First-principles data

Within r²SCAN+U, MnHPO₃ (P2₁/c, No. 14) is found to have a calculated band gap of 4.68 eV. Cs₂Ag₂ZrS₄ (P4₂/mcm, No. 132) was studied in HSE06 hybrid DFT, where its calculated band gap equals 3.08 eV. Within HSE06 hybrid DFT, LiBaBS₃ (P2₁/c, No. 14) is found to have a calculated band gap of 3.09 eV. C9H9NO2 (P-1) was studied in HSE06 hybrid DFT, where its calculated band gap equals 4.03 eV.